Relaxed structures from a DFT study of these cases:
- a layer of atomic O on the Ru(0001) surface; 10.5 O atoms/nm²
- subsurface interstitial O under the Ru(0001) surface
- inward diffusion of O at the Ru(0001) surface
- outward diffusion of O at the Ru(0001) surface
- the transition state for diffusion of O into the Ru(0001) surface

They can include metastable forms, forms that only their symmetry keeps from distorting, and reference structures, such as a clean host or a free molecule. Many lattices were held, and may come from another functional. Learned potentials proposed many of the starting structures, and made any amorphous part.

A slab (6 O and 54 Ru atoms), relaxed in rev-vdW-DF2 with the first 18 atoms held:
60
Lattice="8.127 0 0 -4.0635 7.0382 0 0 0 24.2" pbc="T T F"
Ru 0 1.564 5.5
Ru 2.709 1.564 5.5
Ru 5.418 1.564 5.5
Ru -1.355 3.91 5.5
Ru 1.354 3.91 5.5
Ru 4.064 3.91 5.5
Ru -2.709 6.256 5.5
Ru 0 6.256 5.5
Ru 2.709 6.256 5.5
Ru 1.355 0.782 7.637
Ru 4.064 0.782 7.637
Ru 6.772 0.782 7.637
Ru 0 3.128 7.637
Ru 2.709 3.128 7.637
Ru 5.418 3.128 7.637
Ru -1.355 5.474 7.637
Ru 1.355 5.474 7.637
Ru 4.064 5.474 7.637
Ru 0 1.564 9.751
Ru 2.709 1.564 9.772
Ru 5.418 1.564 9.751
Ru -1.355 3.91 9.772
Ru 1.354 3.91 9.751
Ru 4.063 3.91 9.751
Ru -2.709 6.256 9.751
Ru 0 6.256 9.751
Ru 2.709 6.256 9.772
Ru 1.355 0.782 11.911
Ru 4.063 0.782 11.912
Ru 6.772 0.781 11.912
Ru -0.001 3.128 11.912
Ru 2.709 3.127 11.912
Ru 5.418 3.128 11.912
Ru -1.355 5.473 11.911
Ru 1.355 5.474 11.912
Ru 4.063 5.474 11.912
Ru -0.001 1.563 14.033
Ru 5.417 1.564 14.033
Ru 1.354 3.91 14.033
Ru 4.062 3.91 14.033
Ru -2.71 6.256 14.033
Ru -0.001 6.256 14.033
Ru 2.708 1.564 14.104
Ru -1.355 3.91 14.104
Ru 2.708 6.256 14.104
Ru 1.369 0.79 16.191
Ru 4.047 0.79 16.19
Ru 6.771 0.763 16.191
Ru -0.016 3.136 16.19
Ru 2.708 3.109 16.191
Ru 5.433 3.136 16.191
Ru -1.356 5.455 16.191
Ru 1.369 5.482 16.191
Ru 4.047 5.482 16.191
O -0.001 1.563 17.43
O 5.417 1.563 17.431
O 1.353 3.909 17.431
O 4.062 3.909 17.43
O -2.71 6.256 17.431
O -0.001 6.255 17.43

A slab (6 O and 54 Ru atoms), relaxed in rev-vdW-DF2 with the first 18 atoms held:
60
Lattice="8.127 0 0 -4.0635 7.0382 0 0 0 24.2" pbc="T T F"
Ru 0 1.564 5.5
Ru 2.709 1.564 5.5
Ru 5.418 1.564 5.5
Ru -1.355 3.91 5.5
Ru 1.354 3.91 5.5
Ru 4.064 3.91 5.5
Ru -2.709 6.256 5.5
Ru 0 6.256 5.5
Ru 2.709 6.256 5.5
Ru 1.355 0.782 7.637
Ru 4.064 0.782 7.637
Ru 6.772 0.782 7.637
Ru 0 3.128 7.637
Ru 2.709 3.128 7.637
Ru 5.418 3.128 7.637
Ru -1.355 5.474 7.637
Ru 1.355 5.474 7.637
Ru 4.064 5.474 7.637
Ru -1.352 3.91 9.747
Ru 4.061 3.91 9.747
Ru 0.003 1.562 9.756
Ru 2.706 1.562 9.756
Ru 5.418 1.559 9.761
Ru 1.354 3.909 9.774
Ru -2.709 6.261 9.76
Ru 0.001 6.258 9.765
Ru 2.708 6.258 9.765
Ru 1.354 0.779 11.937
Ru 4.069 0.784 11.919
Ru 6.767 0.784 11.918
Ru -0.008 3.132 11.911
Ru 2.717 3.132 11.911
Ru 5.418 3.129 11.878
Ru -1.356 5.467 11.901
Ru 1.354 5.477 11.92
Ru 4.065 5.467 11.901
Ru 0.012 1.574 14.037
Ru 2.696 1.574 14.037
Ru -1.338 3.906 14.045
Ru 4.046 3.906 14.045
Ru 5.418 1.571 14.081
Ru 1.354 3.893 14.071
Ru -2.709 6.27 14.063
Ru -0.015 6.254 14.05
Ru 2.723 6.254 14.05
Ru 1.354 5.558 16.114
Ru 4.155 0.72 16.199
Ru 6.68 0.72 16.198
Ru 1.354 0.776 16.222
Ru 0.014 3.143 16.188
Ru 2.694 3.142 16.188
Ru 5.417 3.123 16.202
Ru -1.33 5.465 16.19
Ru 4.038 5.465 16.19
O -0.066 1.558 17.395
O 2.774 1.559 17.396
O -1.305 3.917 17.431
O 4.013 3.916 17.431
O -2.71 6.237 17.414
O 1.354 6.959 17.594

A slab (6 O and 54 Ru atoms), relaxed in rev-vdW-DF2 with the first 18 atoms held:
60
Lattice="8.127 0 0 -4.0635 7.0382 0 0 0 24.2" pbc="T T F"
Ru 0 1.564 5.5
Ru 2.709 1.564 5.5
Ru 5.418 1.564 5.5
Ru -1.355 3.91 5.5
Ru 1.354 3.91 5.5
Ru 4.064 3.91 5.5
Ru -2.709 6.256 5.5
Ru 0 6.256 5.5
Ru 2.709 6.256 5.5
Ru 1.355 0.782 7.637
Ru 4.064 0.782 7.637
Ru 6.772 0.782 7.637
Ru 0 3.128 7.637
Ru 2.709 3.128 7.637
Ru 5.418 3.128 7.637
Ru -1.355 5.474 7.637
Ru 1.355 5.474 7.637
Ru 4.064 5.474 7.637
Ru -1.351 3.908 9.749
Ru 0.001 1.566 9.754
Ru 2.713 1.562 9.766
Ru 5.415 1.563 9.77
Ru 1.354 3.908 9.754
Ru 4.065 3.902 9.761
Ru -2.701 6.258 9.761
Ru -0.001 6.259 9.77
Ru 2.707 6.257 9.757
Ru 1.352 0.777 11.911
Ru 4.062 0.783 11.949
Ru 6.78 0.775 11.899
Ru 0.008 3.124 11.916
Ru 2.712 3.133 11.911
Ru 5.415 3.13 11.917
Ru -1.357 5.476 11.917
Ru 1.364 5.472 11.899
Ru 4.067 5.472 11.876
Ru -0.016 1.585 14.046
Ru -1.341 3.902 14.024
Ru 1.329 3.914 14.046
Ru 2.691 6.266 14.042
Ru 2.702 1.569 14.066
Ru 5.434 1.567 14.062
Ru 4.073 3.897 14.056
Ru 0.006 6.242 14.063
Ru -2.693 6.255 14.056
Ru 4.067 5.473 16.115
Ru 1.407 0.723 16.21
Ru 6.772 0.758 16.184
Ru -0.008 3.133 16.226
Ru 2.787 3.113 16.21
Ru 5.328 3.08 16.166
Ru 1.376 5.487 16.184
Ru -1.358 5.577 16.166
Ru 3.962 0.842 16.283
O 0.015 1.52 17.405
O 1.4 3.92 17.405
O -1.461 3.972 17.364
O 2.762 6.226 17.413
O 4.096 2.381 17.597
O -1.368 6.993 17.597

A slab (6 O and 54 Ru atoms), relaxed in rev-vdW-DF2 with the first 18 atoms held:
60
Lattice="8.127 0 0 -4.0635 7.0382 0 0 0 24.2" pbc="T T F"
Ru 0 1.564 5.5
Ru 2.709 1.564 5.5
Ru 5.418 1.564 5.5
Ru -1.355 3.91 5.5
Ru 1.354 3.91 5.5
Ru 4.064 3.91 5.5
Ru -2.709 6.256 5.5
Ru 0 6.256 5.5
Ru 2.709 6.256 5.5
Ru 1.355 0.782 7.637
Ru 4.064 0.782 7.637
Ru 6.772 0.782 7.637
Ru 0 3.128 7.637
Ru 2.709 3.128 7.637
Ru 5.418 3.128 7.637
Ru -1.355 5.474 7.637
Ru 1.355 5.474 7.637
Ru 4.064 5.474 7.637
Ru -1.353 3.913 9.748
Ru 0.005 1.564 9.754
Ru 2.707 1.564 9.761
Ru 5.416 1.564 9.762
Ru 1.357 3.908 9.774
Ru 4.061 3.911 9.753
Ru -2.707 6.259 9.76
Ru -0.003 6.256 9.753
Ru 2.711 6.254 9.766
Ru 1.355 0.779 11.933
Ru 4.074 0.784 11.908
Ru 6.77 0.787 11.891
Ru -0.008 3.13 11.912
Ru 2.711 3.13 11.931
Ru 5.421 3.128 11.887
Ru -1.352 5.47 11.91
Ru 1.353 5.48 11.912
Ru 4.065 5.476 11.913
Ru 0.006 1.563 14.034
Ru 2.711 1.564 14.049
Ru 4.055 3.917 14.028
Ru 0.006 6.262 14.041
Ru 2.717 6.252 14.046
Ru 5.406 1.575 14.071
Ru -1.352 3.92 14.051
Ru 1.355 3.905 14.074
Ru -2.701 6.259 14.074
Ru 6.738 0.772 16.127
Ru 1.407 5.479 16.138
Ru 1.341 0.787 16.229
Ru 4.132 0.795 16.192
Ru 0.011 3.124 16.182
Ru 5.405 3.112 16.195
Ru 2.691 3.168 16.191
Ru 4.015 5.478 16.197
Ru -1.32 5.473 16.253
O -0.101 1.542 17.411
O 2.748 1.607 17.411
O -1.327 3.864 17.429
O 4.018 3.927 17.447
O -2.761 6.255 17.426
O 0.183 6.261 17.443

A slab (6 O and 54 Ru atoms), relaxed in rev-vdW-DF2 with the first 18 atoms held:
60
Lattice="8.127 0 0 -4.0635 7.0382 0 0 0 24.2" pbc="T T F"
Ru 0 1.564 5.5
Ru 2.709 1.564 5.5
Ru 5.418 1.564 5.5
Ru -1.355 3.91 5.5
Ru 1.354 3.91 5.5
Ru 4.064 3.91 5.5
Ru -2.709 6.256 5.5
Ru 0 6.256 5.5
Ru 2.709 6.256 5.5
Ru 1.355 0.782 7.637
Ru 4.064 0.782 7.637
Ru 6.772 0.782 7.637
Ru 0 3.128 7.637
Ru 2.709 3.128 7.637
Ru 5.418 3.128 7.637
Ru -1.355 5.474 7.637
Ru 1.355 5.474 7.637
Ru 4.064 5.474 7.637
Ru 0.003 1.566 9.76
Ru 2.706 1.566 9.76
Ru 5.418 1.568 9.758
Ru -1.354 3.912 9.751
Ru 1.354 3.908 9.777
Ru 4.063 3.912 9.751
Ru -2.709 6.257 9.765
Ru -0.004 6.255 9.76
Ru 2.713 6.255 9.76
Ru 1.355 0.761 11.929
Ru 4.077 0.777 11.907
Ru 6.759 0.777 11.907
Ru -0.023 3.145 11.925
Ru 2.732 3.145 11.925
Ru 5.418 3.14 11.89
Ru -1.363 5.472 11.913
Ru 1.355 5.483 11.914
Ru 4.073 5.472 11.913
Ru -0.073 1.536 13.961
Ru 2.783 1.536 13.96
Ru 1.355 4 14.013
Ru 5.418 1.554 14.092
Ru -1.372 3.932 14.073
Ru 4.081 3.932 14.073
Ru -2.709 6.266 14.138
Ru -0.001 6.266 14.061
Ru 2.711 6.267 14.061
O 1.355 2.203 15.391
Ru 1.355 5.532 16.119
Ru 4.117 0.745 16.178
Ru 6.721 0.745 16.179
Ru 5.419 3.112 16.279
Ru -0.084 3.219 16.294
Ru 2.794 3.22 16.294
Ru -1.317 5.437 16.331
Ru 4.028 5.438 16.331
Ru 1.355 0.528 16.451
O -0.132 1.531 17.437
O 2.842 1.531 17.437
O -1.349 3.898 17.569
O 4.059 3.899 17.569
O -2.708 6.069 17.634

A slab (6 O and 54 Ru atoms), relaxed in rev-vdW-DF2 with the first 18 atoms held:
60
Lattice="8.127 0 0 -4.0635 7.0382 0 0 0 24.2" pbc="T T F"
Ru 0 1.564 5.5
Ru 2.709 1.564 5.5
Ru 5.418 1.564 5.5
Ru -1.355 3.91 5.5
Ru 1.354 3.91 5.5
Ru 4.064 3.91 5.5
Ru -2.709 6.256 5.5
Ru 0 6.256 5.5
Ru 2.709 6.256 5.5
Ru 1.355 0.782 7.637
Ru 4.064 0.782 7.637
Ru 6.772 0.782 7.637
Ru 0 3.128 7.637
Ru 2.709 3.128 7.637
Ru 5.418 3.128 7.637
Ru -1.355 5.474 7.637
Ru 1.355 5.474 7.637
Ru 4.064 5.474 7.637
Ru 0.009 1.57 9.762
Ru 2.7 1.57 9.762
Ru 5.418 1.566 9.752
Ru -1.344 3.914 9.75
Ru 1.355 3.905 9.773
Ru 4.053 3.914 9.75
Ru -0.003 6.247 9.767
Ru 2.712 6.247 9.767
Ru -2.709 6.261 9.773
Ru 5.418 3.18 11.85
Ru 4.023 0.76 11.863
Ru 6.813 0.76 11.863
Ru -1.353 5.47 11.927
Ru 1.355 5.468 11.937
Ru 4.062 5.47 11.927
Ru 1.354 0.79 11.97
Ru 0.005 3.142 11.952
Ru 2.705 3.142 11.952
Ru 5.418 1.584 13.747
Ru -0.011 1.559 14.065
Ru 2.72 1.559 14.064
Ru -1.376 3.923 14.072
Ru 1.355 3.897 14.123
Ru 4.086 3.924 14.072
Ru -2.709 6.288 14.101
Ru -0.01 6.274 14.088
Ru 2.719 6.274 14.088
O 5.418 1.558 15.677
Ru 1.355 5.542 16.123
Ru -1.284 5.478 16.241
Ru 3.993 5.478 16.241
Ru 1.355 0.9 16.308
Ru -0.033 3.177 16.279
Ru 2.743 3.177 16.279
Ru 3.903 0.685 16.402
Ru 6.933 0.685 16.402
Ru 5.419 3.261 16.546
O -2.709 6.29 17.414
O 0.023 1.63 17.601
O 2.687 1.63 17.601
O -1.205 4.067 17.626
O 3.914 4.067 17.626

A slab (6 O and 54 Ru atoms), relaxed in rev-vdW-DF2 with the first 18 atoms held:
60
Lattice="8.127 0 0 -4.0635 7.0382 0 0 0 24.2" pbc="T T F"
Ru 0 1.564 5.5
Ru 2.709 1.564 5.5
Ru 5.418 1.564 5.5
Ru -1.355 3.91 5.5
Ru 1.354 3.91 5.5
Ru 4.064 3.91 5.5
Ru -2.709 6.256 5.5
Ru 0 6.256 5.5
Ru 2.709 6.256 5.5
Ru 1.355 0.782 7.637
Ru 4.064 0.782 7.637
Ru 6.772 0.782 7.637
Ru 0 3.128 7.637
Ru 2.709 3.128 7.637
Ru 5.418 3.128 7.637
Ru -1.355 5.474 7.637
Ru 1.355 5.474 7.637
Ru 4.064 5.474 7.637
Ru 4.061 3.91 9.74
Ru 0.006 1.564 9.754
Ru 2.706 1.564 9.751
Ru 5.419 1.561 9.761
Ru -1.353 3.905 9.76
Ru 1.355 3.908 9.761
Ru -2.712 6.261 9.767
Ru 0.001 6.258 9.767
Ru 2.709 6.257 9.765
Ru 1.356 0.788 11.938
Ru 4.07 0.804 11.906
Ru 6.771 0.784 11.903
Ru 0.006 3.126 11.921
Ru 2.712 3.131 11.92
Ru 5.412 3.126 11.888
Ru -1.355 5.467 11.905
Ru 1.371 5.466 11.913
Ru 4.06 5.461 11.908
Ru -1.356 3.764 14.012
Ru -2.839 6.325 14.019
Ru 0.122 6.331 13.974
Ru 0.029 1.572 14.071
Ru 2.7 1.569 14.062
Ru 5.393 1.583 14.115
Ru 1.353 3.894 14.115
Ru 4.036 3.902 14.066
Ru 2.719 6.228 14.101
O -1.341 5.482 14.926
Ru 6.672 0.727 16.177
Ru 4.146 0.751 16.23
Ru 2.674 3.116 16.216
Ru 1.351 5.508 16.163
Ru 1.356 0.737 16.327
Ru 5.438 3.103 16.289
Ru -0.023 3.167 16.305
Ru 4.01 5.503 16.287
Ru -1.285 5.47 16.823
O -0.151 1.503 17.411
O 3.987 3.906 17.45
O 2.803 1.552 17.451
O -1.336 3.725 17.708
O -2.883 6.304 17.668

A slab (6 O and 54 Ru atoms), relaxed in rev-vdW-DF2 with the first 18 atoms held:
60
Lattice="8.127 0 0 -4.0635 7.0382 0 0 0 24.2" pbc="T T F"
Ru 0 1.564 5.5
Ru 2.709 1.564 5.5
Ru 5.418 1.564 5.5
Ru -1.355 3.91 5.5
Ru 1.354 3.91 5.5
Ru 4.064 3.91 5.5
Ru -2.709 6.256 5.5
Ru 0 6.256 5.5
Ru 2.709 6.256 5.5
Ru 1.355 0.782 7.637
Ru 4.064 0.782 7.637
Ru 6.772 0.782 7.637
Ru 0 3.128 7.637
Ru 2.709 3.128 7.637
Ru 5.418 3.128 7.637
Ru -1.355 5.474 7.637
Ru 1.355 5.474 7.637
Ru 4.064 5.474 7.637
Ru 5.418 1.564 9.747
Ru -1.335 3.922 9.745
Ru 4.045 3.922 9.745
Ru 0.021 1.574 9.756
Ru 2.687 1.574 9.756
Ru 1.355 3.907 9.776
Ru -0.004 6.234 9.761
Ru 2.713 6.234 9.761
Ru -2.709 6.261 9.758
Ru 3.912 0.696 11.825
Ru 6.924 0.696 11.825
Ru 5.418 3.303 11.817
Ru 1.354 0.812 12.01
Ru -0.002 3.138 11.982
Ru 2.711 3.138 11.982
Ru -1.326 5.46 11.962
Ru 1.354 5.475 11.973
Ru 4.035 5.46 11.962
O 5.418 1.565 12.63
Ru -0.014 1.571 14.13
Ru 2.723 1.57 14.13
Ru -1.342 3.936 14.143
Ru 4.052 3.936 14.143
Ru -2.709 6.269 14.121
Ru 1.355 3.907 14.156
Ru -0.018 6.281 14.178
Ru 2.727 6.281 14.178
Ru 5.418 1.623 14.521
Ru 1.354 5.515 16.209
Ru 1.355 0.794 16.308
Ru 0.009 3.153 16.289
Ru 2.701 3.153 16.289
Ru -1.313 5.491 16.296
Ru 4.022 5.491 16.296
Ru 4.12 0.715 16.389
Ru 6.716 0.716 16.389
Ru 5.418 3.185 16.424
O -0.062 1.568 17.529
O 2.771 1.568 17.529
O -2.71 6.264 17.502
O -1.253 3.971 17.58
O 3.962 3.971 17.58

A slab (6 O and 54 Ru atoms), relaxed in rev-vdW-DF2 with the first 18 atoms held:
60
Lattice="8.127 0 0 -4.0635 7.0382 0 0 0 24.2" pbc="T T F"
Ru 0 1.564 5.5
Ru 2.709 1.564 5.5
Ru 5.418 1.564 5.5
Ru -1.355 3.91 5.5
Ru 1.354 3.91 5.5
Ru 4.064 3.91 5.5
Ru -2.709 6.256 5.5
Ru 0 6.256 5.5
Ru 2.709 6.256 5.5
Ru 1.355 0.782 7.637
Ru 4.064 0.782 7.637
Ru 6.772 0.782 7.637
Ru 0 3.128 7.637
Ru 2.709 3.128 7.637
Ru 5.418 3.128 7.637
Ru -1.355 5.474 7.637
Ru 1.355 5.474 7.637
Ru 4.064 5.474 7.637
Ru 2.66 1.592 9.718
Ru 5.461 1.591 9.715
Ru -0.002 6.201 9.718
Ru 0.004 1.562 9.772
Ru -1.352 3.911 9.767
Ru 1.356 3.908 9.789
Ru 4.061 3.921 9.773
Ru -2.721 6.255 9.782
Ru 2.72 6.251 9.782
Ru 4.069 0.782 11.582
Ru 6.773 0.79 11.94
Ru 5.425 3.131 11.913
Ru -1.353 5.466 11.935
Ru 1.357 5.469 11.946
Ru 1.35 0.781 11.981
Ru -0.006 3.131 11.983
Ru 2.709 3.136 11.967
Ru 4.061 5.471 11.951
O 4.093 0.806 13.462
Ru 0.002 1.527 14.093
Ru -1.381 3.935 14.099
Ru 4.056 3.92 14.122
Ru -2.706 6.263 14.141
Ru 1.379 3.922 14.158
Ru 2.708 6.271 14.163
Ru 2.556 1.652 14.254
Ru 5.579 1.66 14.31
Ru -0.005 6.103 14.262
Ru 4.138 0.741 16.332
Ru 6.684 0.724 16.339
Ru -0.006 3.135 16.29
Ru 2.688 3.184 16.332
Ru 1.365 5.514 16.251
Ru 4.017 5.483 16.324
Ru 1.328 0.769 16.361
Ru 5.403 3.142 16.37
Ru -1.324 5.484 16.359
O -0.107 1.559 17.527
O 2.787 1.565 17.52
O -1.288 3.921 17.563
O 3.991 3.952 17.591
O -2.733 6.242 17.561

A slab (6 O and 54 Ru atoms), relaxed in rev-vdW-DF2 with the first 18 atoms held:
60
Lattice="8.127 0 0 -4.0635 7.0382 0 0 0 24.2" pbc="T T F"
Ru 0 1.564 5.5
Ru 2.709 1.564 5.5
Ru 5.418 1.564 5.5
Ru -1.355 3.91 5.5
Ru 1.354 3.91 5.5
Ru 4.064 3.91 5.5
Ru -2.709 6.256 5.5
Ru 0 6.256 5.5
Ru 2.709 6.256 5.5
Ru 1.355 0.782 7.637
Ru 4.064 0.782 7.637
Ru 6.772 0.782 7.637
Ru 0 3.128 7.637
Ru 2.709 3.128 7.637
Ru 5.418 3.128 7.637
Ru -1.355 5.474 7.637
Ru 1.355 5.474 7.637
Ru 4.064 5.474 7.637
Ru -1.351 3.894 9.748
Ru 4.059 3.894 9.748
Ru -0.014 1.576 9.751
Ru 2.723 1.576 9.751
Ru 5.418 1.563 9.764
Ru 1.354 3.909 9.771
Ru -2.709 6.263 9.751
Ru 0.019 6.266 9.758
Ru 2.69 6.266 9.758
Ru 1.354 0.966 11.841
Ru -1.208 5.383 11.836
Ru 3.917 5.383 11.836
Ru 5.418 3.122 11.931
Ru 4.073 0.787 11.966
Ru 6.763 0.787 11.966
Ru -0.03 3.115 11.985
Ru 2.739 3.115 11.986
Ru 1.354 5.502 11.974
O -2.709 6.264 12.638
Ru 0.02 1.548 14.13
Ru 2.689 1.549 14.13
Ru 5.418 1.569 14.144
Ru -1.345 3.909 14.134
Ru 4.053 3.909 14.134
Ru 1.354 3.902 14.153
Ru -0.002 6.251 14.158
Ru 2.711 6.25 14.158
Ru -2.709 6.241 14.523
Ru 1.354 5.512 16.202
Ru 4.153 0.744 16.257
Ru 6.683 0.743 16.257
Ru 0.01 3.133 16.3
Ru 2.698 3.133 16.3
Ru 5.418 3.122 16.286
Ru 1.355 0.796 16.439
Ru -1.269 5.485 16.423
Ru 3.978 5.485 16.423
O -0.144 1.543 17.526
O 2.853 1.544 17.527
O -1.309 3.886 17.561
O 4.017 3.886 17.561
O -2.709 6.236 17.624

A slab (6 O and 54 Ru atoms), relaxed in rev-vdW-DF2 with the first 18 atoms held:
60
Lattice="8.127 0 0 -4.0635 7.0382 0 0 0 24.2" pbc="T T F"
Ru 0 1.564 5.5
Ru 2.709 1.564 5.5
Ru 5.418 1.564 5.5
Ru -1.355 3.91 5.5
Ru 1.354 3.91 5.5
Ru 4.064 3.91 5.5
Ru -2.709 6.256 5.5
Ru 0 6.256 5.5
Ru 2.709 6.256 5.5
Ru 1.355 0.782 7.637
Ru 4.064 0.782 7.637
Ru 6.772 0.782 7.637
Ru 0 3.128 7.637
Ru 2.709 3.128 7.637
Ru 5.418 3.128 7.637
Ru -1.355 5.474 7.637
Ru 1.355 5.474 7.637
Ru 4.064 5.474 7.637
Ru 0.006 1.557 9.761
Ru 2.703 1.557 9.761
Ru 5.418 1.565 9.771
Ru -1.357 3.916 9.754
Ru 1.355 3.905 9.766
Ru 4.067 3.916 9.754
Ru -2.709 6.262 9.755
Ru -0.009 6.261 9.765
Ru 2.718 6.261 9.765
Ru 4.066 0.784 11.934
Ru 6.771 0.784 11.933
Ru -0.049 3.105 11.882
Ru 2.758 3.105 11.882
Ru 5.418 3.138 11.898
Ru -1.366 5.473 11.931
Ru 1.355 5.525 11.871
Ru 4.075 5.473 11.932
Ru 1.355 0.765 11.97
Ru 1.355 3.913 13.762
Ru 0.008 1.582 14.066
Ru 2.702 1.581 14.066
Ru 5.419 1.579 14.091
Ru -1.338 3.907 14.09
Ru 4.048 3.907 14.091
Ru 0.014 6.241 14.075
Ru 2.697 6.241 14.075
Ru -2.708 6.269 14.113
O 1.355 3.971 15.693
Ru 4.082 0.755 16.165
Ru 6.755 0.756 16.165
Ru 1.355 0.824 16.338
Ru 5.419 3.143 16.282
Ru -1.29 5.435 16.268
Ru 4 5.434 16.269
Ru 1.355 5.796 16.345
Ru -0.096 3.033 16.47
Ru 2.807 3.032 16.47
O -2.709 6.225 17.423
O -0.191 1.397 17.593
O 2.902 1.396 17.593
O -1.4 3.934 17.597
O 4.111 3.934 17.598

A slab (6 O and 54 Ru atoms), relaxed in rev-vdW-DF2 with the first 18 atoms held:
60
Lattice="8.127 0 0 -4.0635 7.0382 0 0 0 24.2" pbc="T T F"
Ru 0 1.564 5.5
Ru 2.709 1.564 5.5
Ru 5.418 1.564 5.5
Ru -1.355 3.91 5.5
Ru 1.354 3.91 5.5
Ru 4.064 3.91 5.5
Ru -2.709 6.256 5.5
Ru 0 6.256 5.5
Ru 2.709 6.256 5.5
Ru 1.355 0.782 7.637
Ru 4.064 0.782 7.637
Ru 6.772 0.782 7.637
Ru 0 3.128 7.637
Ru 2.709 3.128 7.637
Ru 5.418 3.128 7.637
Ru -1.355 5.474 7.637
Ru 1.355 5.474 7.637
Ru 4.064 5.474 7.637
Ru -2.709 6.26 9.75
Ru 0.003 1.563 9.75
Ru 2.705 1.562 9.75
Ru 5.418 1.56 9.76
Ru -1.348 3.912 9.757
Ru 1.355 3.906 9.769
Ru 4.058 3.912 9.757
Ru -0.002 6.256 9.766
Ru 2.711 6.256 9.765
Ru 1.355 0.78 11.937
Ru 4.056 0.775 11.91
Ru 6.78 0.775 11.91
Ru 0.002 3.126 11.921
Ru 2.708 3.126 11.921
Ru 5.418 3.13 11.886
Ru -1.355 5.476 11.916
Ru 1.355 5.473 11.909
Ru 4.064 5.476 11.915
Ru 5.418 1.436 13.99
Ru -1.244 3.972 14.006
Ru 3.954 3.973 14.006
Ru 0.018 1.557 14.065
Ru 2.692 1.557 14.065
Ru 1.355 3.873 14.114
Ru -2.709 6.282 14.069
Ru -0.029 6.268 14.099
Ru 2.738 6.268 14.1
O 5.419 3.111 14.985
Ru 1.355 5.535 16.117
Ru 4.138 0.74 16.226
Ru 6.698 0.74 16.226
Ru 1.356 0.783 16.242
Ru 0.006 3.181 16.277
Ru 2.705 3.18 16.278
Ru -1.286 5.469 16.278
Ru 3.996 5.47 16.279
Ru 5.421 3.143 16.893
O -0.079 1.545 17.426
O 2.79 1.546 17.427
O -2.708 6.257 17.44
O -1.096 4.057 17.692
O 3.808 4.057 17.691

A slab (6 O and 54 Ru atoms), relaxed in rev-vdW-DF2 with the first 18 atoms held:
60
Lattice="8.127 0 0 -4.0635 7.0382 0 0 0 24.2" pbc="T T F"
Ru 0 1.564 5.5
Ru 2.709 1.564 5.5
Ru 5.418 1.564 5.5
Ru -1.355 3.91 5.5
Ru 1.354 3.91 5.5
Ru 4.064 3.91 5.5
Ru -2.709 6.256 5.5
Ru 0 6.256 5.5
Ru 2.709 6.256 5.5
Ru 1.355 0.782 7.637
Ru 4.064 0.782 7.637
Ru 6.772 0.782 7.637
Ru 0 3.128 7.637
Ru 2.709 3.128 7.637
Ru 5.418 3.128 7.637
Ru -1.355 5.474 7.637
Ru 1.355 5.474 7.637
Ru 4.064 5.474 7.637
Ru 5.418 1.564 9.748
Ru -1.353 3.911 9.748
Ru 4.063 3.911 9.748
Ru 0.004 1.562 9.762
Ru 2.706 1.562 9.762
Ru 1.355 3.905 9.768
Ru -2.709 6.26 9.762
Ru -0.003 6.258 9.768
Ru 2.713 6.258 9.768
Ru 4.074 0.784 11.91
Ru 6.764 0.784 11.91
Ru -0.005 3.136 11.91
Ru 2.715 3.136 11.91
Ru 5.419 3.129 11.882
Ru -1.35 5.466 11.91
Ru 1.355 5.474 11.897
Ru 4.06 5.466 11.91
Ru 1.355 0.782 11.951
Ru 0.001 1.564 14.04
Ru 2.71 1.564 14.04
Ru -2.708 6.257 14.04
Ru 5.419 1.564 14.053
Ru -1.353 3.911 14.053
Ru 1.355 3.897 14.061
Ru 4.064 3.912 14.053
Ru -0.011 6.264 14.061
Ru 2.722 6.264 14.061
Ru 1.356 5.476 16.089
Ru 4.083 0.741 16.188
Ru 6.757 0.741 16.188
Ru 1.356 0.784 16.218
Ru 0.029 3.166 16.188
Ru 2.683 3.166 16.188
Ru -1.307 5.479 16.188
Ru 4.018 5.479 16.188
Ru 5.419 3.129 16.295
O -0.015 1.575 17.406
O 2.727 1.574 17.406
O -2.708 6.238 17.404
O 5.42 1.432 17.462
O -1.238 3.977 17.463
O 3.95 3.977 17.464

A slab (6 O and 54 Ru atoms), relaxed in rev-vdW-DF2 with the first 18 atoms held:
60
Lattice="8.127 0 0 -4.0635 7.0382 0 0 0 24.2" pbc="T T F"
Ru 0 1.564 5.5
Ru 2.709 1.564 5.5
Ru 5.418 1.564 5.5
Ru -1.355 3.91 5.5
Ru 1.354 3.91 5.5
Ru 4.064 3.91 5.5
Ru -2.709 6.256 5.5
Ru 0 6.256 5.5
Ru 2.709 6.256 5.5
Ru 1.355 0.782 7.637
Ru 4.064 0.782 7.637
Ru 6.772 0.782 7.637
Ru 0 3.128 7.637
Ru 2.709 3.128 7.637
Ru 5.418 3.128 7.637
Ru -1.355 5.474 7.637
Ru 1.355 5.474 7.637
Ru 4.064 5.474 7.637
Ru 0.003 1.564 9.764
Ru 2.705 1.567 9.759
Ru 5.418 1.562 9.763
Ru -1.353 3.911 9.752
Ru 1.355 3.907 9.77
Ru 4.055 3.909 9.754
Ru -2.713 6.259 9.757
Ru 0.004 6.256 9.759
Ru 2.706 6.255 9.764
Ru 1.361 0.774 11.935
Ru 4.065 0.78 11.897
Ru 6.762 0.772 11.912
Ru -0.004 3.136 11.916
Ru 2.708 3.134 11.931
Ru 5.405 3.131 11.887
Ru -1.356 5.483 11.892
Ru 1.354 5.465 11.927
Ru 4.062 5.468 11.895
Ru 0.019 1.529 13.993
Ru 5.36 1.532 14.035
Ru -1.393 3.964 13.988
Ru 2.706 1.566 14.055
Ru 1.34 3.881 14.122
Ru 4.036 3.915 14.06
Ru -0.001 6.249 14.069
Ru 2.717 6.237 14.063
Ru -2.705 6.269 14.064
O -0.979 2.609 15.469
Ru 1.385 5.577 16.135
Ru 4.134 0.727 16.174
Ru 6.697 0.671 16.241
Ru 2.767 3.163 16.235
Ru 4.029 5.472 16.207
Ru 1.364 0.817 16.252
Ru 5.408 3.153 16.323
Ru -1.251 5.45 16.264
Ru 0.345 3.339 16.666
O 2.849 1.535 17.425
O -2.694 6.249 17.384
O -0.074 1.469 17.488
O 4.036 3.937 17.507
O -1.328 3.988 17.593
